compound  symmetry  theory  result
Al2Cu3Pt3  Pmmm, orthorhombic  DFT-r2SCAN  nearest-neighbour Cu–Cu distance 2.59 Å; minimum platinum–aluminum bond distance d_min 2.61 Å; minimum platinum–copper bond distance d_min 2.61 Å
CrSbO4  I-4m2  r²SCAN+U  minimum antimony–oxygen bond distance d_min 1.96 Å; minimum chromium–oxygen bond distance d_min 1.99 Å
Ga6Pd4La  P-6m2, hexagonal  DFT-r2SCAN  minimum palladium–gallium bond distance d_min 2.55 Å; minimum lanthanum–gallium bond distance d_min 3.27 Å
MoSe4At  P-1, triclinic  r²SCAN+rVV10  nearest-neighbour Se–Se distance 2.34 Å; minimum molybdenum–selenium bond distance d_min 2.54 Å; minimum selenium–astatine bond distance d_min 2.98 Å
Fe2Co7Ni  C2/m  DFT-r2SCAN  minimum cobalt–nickel bond distance d_min 2.43 Å; nearest-neighbour Co–Co distance 2.44 Å; minimum iron–cobalt bond distance d_min 2.49 Å
MgHfNiRh  F-43m  DFT-r2SCAN  minimum hafnium–rhodium bond distance d_min 2.71 Å; minimum magnesium–nickel bond distance d_min 2.71 Å
Sn2Pd6Sc  C2/m, monoclinic  DFT-r2SCAN  minimum palladium–tin bond distance d_min 2.67 Å; minimum scandium–palladium bond distance d_min 2.67 Å
ZnRh2CoSc4  R-3m, rhombohedral  DFT-r2SCAN  minimum scandium–cobalt bond distance d_min 2.72 Å; minimum scandium–rhodium bond distance d_min 2.74 Å; minimum scandium–zinc bond distance d_min 2.82 Å
MoCsF5  C2/c, monoclinic  r²SCAN+U  minimum molybdenum–fluorine bond distance d_min 1.92 Å; minimum cesium–fluorine bond distance d_min 3.05 Å
NdCaKCl6  P-31c, trigonal  r²SCAN+rVV10  minimum calcium–chlorine bond distance d_min 2.73 Å; minimum neodymium–chlorine bond distance d_min 2.74 Å; minimum potassium–chlorine bond distance d_min 3.11 Å
Pr3Cu3Sb4  I-43d  DFT-r2SCAN  minimum copper–antimony bond distance d_min 2.72 Å; minimum praseodymium–copper bond distance d_min 3.00 Å
Sr3UO14Te4  C2/c, monoclinic  DFT-r2SCAN  minimum uranium–oxygen bond distance d_min 1.82 Å; minimum tellurium–oxygen bond distance d_min 1.84 Å; minimum strontium–oxygen bond distance d_min 2.46 Å
Fe4Ce2Rb2O9  Cmmm, orthorhombic  r²SCAN+U  minimum iron–oxygen bond distance d_min 1.88 Å; minimum cerium–oxygen bond distance d_min 2.47 Å; minimum rubidium–oxygen bond distance d_min 2.83 Å
GaCuTa  Amm2, orthorhombic  DFT-r2SCAN  nearest-neighbour Cu–Cu distance 2.37 Å; minimum copper–gallium bond distance d_min 2.41 Å; minimum tantalum–copper bond distance d_min 2.84 Å; minimum tantalum–gallium bond distance d_min 2.84 Å
InPt2U2  P4/mbm, tetragonal  DFT-r2SCAN  minimum uranium–platinum bond distance d_min 2.86 Å; minimum platinum–indium bond distance d_min 3.05 Å
MgPdAu  Cmcm  DFT-r2SCAN  minimum magnesium–palladium bond distance d_min 2.68 Å; minimum palladium–gold bond distance d_min 2.82 Å